First-principles data

Crystal	Space group	Functional	Theoretical bandgap [eV]
monoclinic Fe2Pt2Pd5	C2/m	PBEsol+DMFT	0.00
monoclinic ordered Ga1.5Al0.5Se0.5Te2.5	Cm	r²SCAN+rVV10	0.82